Computed values

Task: estimate the r²SCAN result for Co$_8$Al$_7$ [P$\bar{3}$m1].
Answer: formation energy per atom -0.5 eV per atom

Task: estimate the r²SCAN+rVV10 result for Li$_3$IrPd$_4$Cd$_4$In$_4$ [P4/mmm].
Answer: net magnetic moment μ 0.0 μB/atom